DFT results

Crystal	Space group	System	Theory	Substitution energy [eV]
La₂CuAl₆Si₄	R3̄m	Ca substitutional on La (Ca_La), 1 in 8	hybrid DFT (HSE06)	0.76